Simulation summary

| crystal | system | theory | remark | initial-state O 1s core-level shift (CLS) from the mean O binding energy in the defect-free film [eV] | defect-induced initial-state shift in the O 1s binding energy of the same atom [eV] |
|---|---|---|---|---|---|
| a-InGaZnO4 (low density, 4.75 g/cc) | O atom (bonded to 1 In, 1 Ga and 1 Zn; 3.92 Å from the defect) (the lower in shift of 2 such) at interstitial H (charge +1; as a hydroxyl; nearest metals Zn at 2.5 Å, Ga at 2.6 Å, Zn at 2.6 Å, In at 2.6 Å and In at 2.8 Å) | DFT-r2SCAN | not checked against measurements; a learned potential made the glass; without the cell's charged background, about 0.2 eV higher per unit of positive charge; with the core hole its sign may differ | -0.29 | 0.06 |